Computed values

We ran DD-PBE0 on HSE06 geometries on Hf on Si's site next to a vacancy of O in alpha-quartz SiO2 [P3221] (charge +1, spin 1/2, about C1 symmetry, nucleus: O with 2 Si at 1.59 to 1.64 Å, 1.59 Å from the atom with the most spin) (remark: this charge is never the stable one) and found that its ¹⁷O isotropic hyperfine coupling constant is -54.3 MHz, its ¹⁷O axial hyperfine parameter b with A∥ = a + 2b is -9.61 MHz, its nuclear quadrupole coupling constant of ¹⁷O is -5.19 MHz and its Voronoi spin population of the atom is 0.063 electrons.